optB88-vdW//r²SCAN+rVV10 predicts that tetrakis(dimethylamido)hafnium adsorbed on a full inhibitor layer of (dimethylamino)trimethylsilane (bound by SiMe3(NMe2) + H* → SiC3H9* + C2H7N; 3.1 per nm²) on hydroxylated monoclinic HfO2(-111) slab with a terminal OH density of 2.3 nm⁻² and a bridging OH density of 2.3 nm⁻² (1.31 nm² supercell) (remark: not checked against measurements) has a non-dissociative adsorption energy (negative if bound) of -0.90 eV.